| formula | symmetry | system | theory | remark | result |
|---|---|---|---|---|---|
| HfO2 | Pca21 | Sc on Hf's site next to a vacancy of O, charge +2, spin 1/2, on the O site with 3 Hf at a mean 2.10 Å, about C1 symmetry, nucleus: O with 2 Hf at 2.15 to 2.24 Å and 1 Sc at 2.26 Å, with the most spin | HSE | the electron may be partly the host's own | ¹⁷O hyperfine coupling (A<sub>xx</sub> + A<sub>yy</sub> + A<sub>zz</sub>)/3 -48.6 MHz; A<sub>dip</sub>(¹⁷O) (A∥ = A<sub>iso</sub> + 2A_dip) -121 MHz; nuclear quadrupole coupling constant of ¹⁷O -13.5 MHz; EFG asymmetry parameter η 0.08; ∫(ρ↑ − ρ↓) dV over the atom's Voronoi cell 0.803 electrons; PAW-sphere s spin population of the atom 0.012 electrons |
| corundum (Al<sub>2</sub>O<sub>3</sub>) | - | Zn substituting for Al neighboring an Al monovacancy, charge -2, spin 1, about C1 symmetry, nucleus: O with 3 Al at 1.87 to 1.93 Å, with the most spin | r²SCAN on HSE06 geometries | in a test radical the isotropic part was over 25% off the all-electron value | ¹⁷O hyperfine coupling (A<sub>xx</sub> + A<sub>yy</sub> + A<sub>zz</sub>)/3 -45.4 MHz; A<sub>dip</sub>(¹⁷O) (A∥ = A<sub>iso</sub> + 2A_dip) -54.5 MHz |
| m-ZrO<sub>2</sub> | - | Nb substituting for Zr neighboring H in an interstitial position, charge +1, spin 1/2, about C1 symmetry, nucleus: O with 1 Nb at 2.15 Å and 3 Zr at 2.17 to 2.28 Å, 2.15 Å from the atom with the most spin | HSE | - | ¹⁷O hyperfine coupling (A<sub>xx</sub> + A<sub>yy</sub> + A<sub>zz</sub>)/3 -0.78 MHz; A<sub>dip</sub>(¹⁷O) (A∥ = A<sub>iso</sub> + 2A_dip) -3.06 MHz; nuclear quadrupole coupling constant of ¹⁷O 1.02 MHz; EFG asymmetry parameter η 0.38; ∫(ρ↑ − ρ↓) dV over the atom's Voronoi cell 0.021 electrons; atomic p spin population ρ<sub>p</sub> (PAW sphere) 0.004 electrons |
| HfZrO4 | Pc | Co on Hf's site, polar orthorhombic phase, Hf and Zr in alternate (001) planes, charge -3, spin 1, about C1 symmetry, nucleus: O with 2 Zr at 2.09 to 2.14 Å and 1 Hf at 2.16 Å, 2.42 Å from the atom with the most spin | DD-PBE0 on HSE06 geometries | - | ¹⁷O hyperfine coupling (A<sub>xx</sub> + A<sub>yy</sub> + A<sub>zz</sub>)/3 -8.76 MHz; A<sub>dip</sub>(¹⁷O) (A∥ = A<sub>iso</sub> + 2A_dip) -1.39 MHz; nuclear quadrupole coupling constant of ¹⁷O -1.09 MHz; ∫(ρ↑ − ρ↓) dV over the atom's Voronoi cell 0.012 electrons |
| MgO | Fm-3m | B on Mg's site next to Ga on Mg's site, charge +1, spin 1/2, about Cs symmetry, nucleus: O with 6 Mg at 2.09 to 2.12 Å, 2.99 Å from the atom with the most spin | r²SCAN on HSE06 geometries | this charge is never the stable one; in a test radical the isotropic part was over 25% off the all-electron value | ¹⁷O hyperfine coupling (A<sub>xx</sub> + A<sub>yy</sub> + A<sub>zz</sub>)/3 -8.86 MHz; A<sub>dip</sub>(¹⁷O) (A∥ = A<sub>iso</sub> + 2A_dip) -0.34 MHz |
| rutile GeO<sub>2</sub> | P4<sub>2</sub>/mnm | Ru substituting for Ge, charge 0, spin 1, about D2h symmetry, nucleus: O with 2 Ge at 1.86 to 1.90 Å and 1 Ru at 1.95 Å, 1.95 Å from the atom with the most spin, mean of 4 alike | PBEsol on HSE06 geometries | - | ¹⁷O hyperfine coupling (A<sub>xx</sub> + A<sub>yy</sub> + A<sub>zz</sub>)/3 -1.76 MHz; A<sub>dip</sub>(¹⁷O) (A∥ = A<sub>iso</sub> + 2A_dip) -8.28 MHz; nuclear quadrupole coupling constant of ¹⁷O 6.01 MHz; ∫(ρ↑ − ρ↓) dV over the atom's Voronoi cell 0.099 electrons |
| beta-Ga<sub>2</sub>O<sub>3</sub> | C2/m | Fe substituting for Ga neighboring Hf substituting for Ga, charge +1, spin 5/2, on the Ga site with 6 O at a mean 2.00 Å and the Ga site with 6 O at a mean 2.00 Å, about C1 symmetry, nucleus: O with 2 Ga at 1.84 to 1.95 Å and 1 Fe at 1.92 Å, 1.92 Å from the atom with the most spin | HSE | - | ¹⁷O hyperfine coupling (A<sub>xx</sub> + A<sub>yy</sub> + A<sub>zz</sub>)/3 -14.0 MHz; A<sub>dip</sub>(¹⁷O) (A∥ = A<sub>iso</sub> + 2A_dip) -2.65 MHz; nuclear quadrupole coupling constant of ¹⁷O 4.18 MHz; EFG asymmetry parameter η 0.76; ∫(ρ↑ − ρ↓) dV over the atom's Voronoi cell 0.158 electrons; PAW-sphere s spin population of the atom 0.009 electrons |
| bixbyite In2O3 | Ia-3 | Mo on In's site, charge +1, spin 1, on the In site with 6 O at a mean 2.19 Å, about C2 symmetry, nucleus: O with 1 Mo at 2.01 Å and 3 In at 2.24 to 2.30 Å, 2.01 Å from the atom with the most spin, mean of 2 alike | DD-PBE0 on HSE06 geometries | - | ¹⁷O hyperfine coupling (A<sub>xx</sub> + A<sub>yy</sub> + A<sub>zz</sub>)/3 1.12 MHz; A<sub>dip</sub>(¹⁷O) (A∥ = A<sub>iso</sub> + 2A_dip) -2.77 MHz; ∫(ρ↑ − ρ↓) dV over the atom's Voronoi cell 0.043 electrons |
| wurtzite ZnO | P6<sub>3</sub>mc | Ni substituting for Zn, charge 0, spin 1, about Cs symmetry, nucleus: O with 3 Zn at 1.96 to 1.97 Å and 1 Ni at 1.99 Å, 1.99 Å from the atom with the most spin | PBEsol on HSE06 geometries | rough, as it's sensitive to the k-mesh | ¹⁷O hyperfine coupling (A<sub>xx</sub> + A<sub>yy</sub> + A<sub>zz</sub>)/3 -12.1 MHz; A<sub>dip</sub>(¹⁷O) (A∥ = A<sub>iso</sub> + 2A_dip) -1.74 MHz |
| rutile TiO<sub>2</sub> | - | Ni substituting for Ti, charge +1, spin 1/2, about C1 symmetry, nucleus: O with 3 Ti at 1.89 to 2.05 Å, 2.78 Å from the atom with the most spin, mean of 2 alike | HSE | this charge is never the stable one; the ground state is unsure | ¹⁷O hyperfine coupling (A<sub>xx</sub> + A<sub>yy</sub> + A<sub>zz</sub>)/3 -4.49 MHz; A<sub>dip</sub>(¹⁷O) (A∥ = A<sub>iso</sub> + 2A_dip) -3.93 MHz; nuclear quadrupole coupling constant of ¹⁷O 1.72 MHz; EFG asymmetry parameter η 0.85; ∫(ρ↑ − ρ↓) dV over the atom's Voronoi cell 0.021 electrons; PAW-sphere s spin population of the atom 0.001 electrons |
| zircon-type HfSiO<sub>4</sub> | - | Ni substituting for Hf, charge -2, spin 1, about C2v symmetry, nucleus: O with 1 Si at 1.61 Å, 1 Hf at 2.16 Å and 1 Ni at 2.20 Å, 2.2 Å from the atom with the most spin, mean of 2 alike | HSE | - | ¹⁷O hyperfine coupling (A<sub>xx</sub> + A<sub>yy</sub> + A<sub>zz</sub>)/3 -13.6 MHz; A<sub>dip</sub>(¹⁷O) (A∥ = A<sub>iso</sub> + 2A_dip) -2.18 MHz; ∫(ρ↑ − ρ↓) dV over the atom's Voronoi cell 0.018 electrons; PAW-sphere s spin population of the atom 0.003 electrons; atomic p spin population ρ<sub>p</sub> (PAW sphere) 0.014 electrons |
| cubic Y<sub>2</sub>O<sub>3</sub> | - | Ge substituting for Y neighboring an O interstitial, charge +2, spin 1/2, on the Y site with 6 O at a mean 2.28 Å, about C1 symmetry, nucleus: O with 1 O at 1.44 Å and 3 Y at 2.25 to 2.39 Å, 3.45 Å from the atom with the most spin | HSE | - | ¹⁷O hyperfine coupling (A<sub>xx</sub> + A<sub>yy</sub> + A<sub>zz</sub>)/3 -1.15 MHz; A<sub>dip</sub>(¹⁷O) (A∥ = A<sub>iso</sub> + 2A_dip) -3.91 MHz; nuclear quadrupole coupling constant of ¹⁷O -18.8 MHz; EFG asymmetry parameter η 0.03; ∫(ρ↑ − ρ↓) dV over the atom's Voronoi cell 0.015 electrons; atomic p spin population ρ<sub>p</sub> (PAW sphere) 0.012 electrons |
| low quartz (SiO<sub>2</sub>) | - | Al substituting for Si neighboring K in an interstitial position, charge +1, spin 1/2, about C1 symmetry, nucleus: O with 1 Si at 1.67 Å and 1 Al at 1.79 Å, with the most spin | r²SCAN on HSE06 geometries | HSE06, which gave the structure, may spread the hole too far; in a test radical the isotropic part was over 25% off the all-electron value | ¹⁷O hyperfine coupling (A<sub>xx</sub> + A<sub>yy</sub> + A<sub>zz</sub>)/3 -67.8 MHz; A<sub>dip</sub>(¹⁷O) (A∥ = A<sub>iso</sub> + 2A_dip) -80.9 MHz |